{"formula": "WMoS4", "sg": "Pm", "case": "+0.5% biaxial strain in the (001) plane", "xc": "PBE+D3(BJ)", "remark": "without LO-TO splitting", "maximum zone-center phonon frequency (no LO-TO splitting) [1/cm]": 449}
{"formula": "ZrNiSi2", "sg": "P4/mmm", "xc": "PET-OMat-S (machine-learned potential)", "formation energy from the elements [eV atom⁻¹]": -0.5}
{"formula": "CuZr", "sg": "Pm-3m", "case": "uniaxial strain ∥ [110]: +1.6%", "xc": "EAM (force field)", "E_strain [meV atom⁻¹]": 2.108, "uniaxial stress σ (positive in tension) [GPa]": 2.470}
{"formula": "Pd2TeSeS2", "case": "sheet, +1% biaxial strain in its plane", "xc": "DFT (PBEsol)", "remark": "doubtful", "ionisation energy [eV]": 5.3}
{"formula": "anatase-type zirconium dioxide", "sg": "I41/amd", "xc": "DFT (PBEsol)", "remark": "without LO-TO splitting", "maximum zone-center phonon frequency (no LO-TO splitting) [1/cm]": 618, "measured": "ZrO2 (monoclinic, P21/c): highest zone-centre phonon 757 cm⁻¹ (highest Raman-active mode, Raman spectroscopy)"}
{"formula": "ordered SnTiS3.5Se0.5", "sg": "P3m1", "xc": "PBE+D3(BJ)", "atomic volume [Å3/atom]": 21}
{"formula": "BaPbSn2O6", "sg": "Cm", "xc": "r2SCAN meta-GGA", "formation energy from the elements [eV atom⁻¹]": -2.0}
{"formula": "Ge5SiP6", "sg": "Cm", "xc": "r2SCAN+D3(BJ)", "calculated Eg [eV]": 0.4}